First-principles data

formula & space group & functional & remark & formation energy [eV per atom] \\
\hline
Mo$_4$NbTaW$_2$ & R$\bar{3}$m & PET-OMat-S (machine-learned potential) & - & -0.11 \\
AsCuNa & P6$_3$/mmc & WC & doubtful: it includes the strain energy of another functional's geometry & -0.19 \\